Cs$_{2}$BaOsO$_{6}$ (space group Fm-3m, no. 225); HSE; computed direct gap E$_{g}$^dir: 2.30 eV
Sc$_{3}$TiNi$_{2}$ (space group Fd-3m, no. 227); r²SCAN; crystal density: 4.80 g/cm^3; signed distance to the hull of all other phases (positive above): -14 meV atom⁻¹; cohesion energy: 4.71 eV/atom; DOS at E$_{F}$: 0.63 per eV per atom
W$_{3}$Ni$_{3}$Si$_{2}$P (space group P-62m, no. 189); r²SCAN; average volume per atom: 12.4 Å³ per atom
YbIrAs (space group P-62m, no. 189); r²SCAN; maximum local magnetic moment: 0.28 μB; magnetization: 0.06 T; magnitude of the spin polarisation P at the Fermi energy: 81 %; energy by which FM order is favored over the best competing order: 1 meV per magnetic atom
perovskite NaSbO3 (space group Pnma); GGA-PBE; crystal density: 5.41 g/cm^3; signed distance to the hull of all other phases (positive above): 91 meV atom⁻¹; cohesion energy: 4.13 eV/atom [experiment: NaSbO3 (R-3): density 4.8 g/cm³ (powder, commercial grade, about 95% pure)]
P4S5 (space group P21/m); r2SCAN+D4; crystal density: 2.26 g/cm^3; signed distance to the hull of all other phases (positive above): 19 meV atom⁻¹ [experiment: density 2.26 g/cm³ (β, single crystal, X-ray density, X-ray diffraction)]
SrHfO$_{3}$ (space group R-3c, no. 167); HSE; computed E$_{g}$: 5.77 eV [experiment: SrHfO3 (cubic perovskite, Pm-3m): band gap 6.1 eV]
BaLa$_{2}$Cr$_{2}$TiO$_{9}$ (space group Cmmm, no. 65); r2SCAN+U; crystal density: 6.54 g/cm^3; signed distance to the hull of all other phases (positive above): 19 meV atom⁻¹
Ni2MnTiSb2 (space group I-42d); GGA-PBE; maximum local magnetic moment: 3.85 μB; magnetization: 0.00 T; energy by which FM order is favored over the best competing order: -35 meV per magnetic atom
CaLaAlO$_{4}$ (space group I4mm, no. 107); HSE; computed direct gap E$_{g}$^dir: 4.98 eV; crystal density: 5.33 g/cm^3; signed distance to the hull of all other phases (positive above): 25 meV atom⁻¹
NaMgVO$_{4}$ (space group R-3, no. 148); r²SCAN; modulus of rigidity: 34.4 GPa; E-modulus: 89 GPa
ordered PdSe$_{0.5}$S$_{1.5}$ (space group P1, no. 1); HSE; computed E$_{g}$: 1.39 eV